Computed values

- Ba, (0001) slab, ca. 14 Å thick: MS-PBEl density of states within about 0.2 eV of the Fermi energy 1.788 states/eV per atom
- monoclinic ordered In0.6Al0.4P0.8Sb0.2 in Cm, no. 8, In_Al[0] defect (next to 3 P and 1 Sb), 30-atom simulation cell: HSE06 hybrid DFT calculated maximum bandgap in the neighbourhood of the Fermi energy 1.080 eV, calculated E_gap (HOMO-LUMO) 1.080 eV
- trigonal In2GaAl3P6 in P3m1, no. 156: r2SCAN meta-GGA lattice parameter along the a axis 3.953 Å, c-axis length 19.59 Å
- RbLiRhF6 in P312, (11-20) surface, 5.3 Å film: r²SCAN+rVV10 electron affinity χ 6.8 eV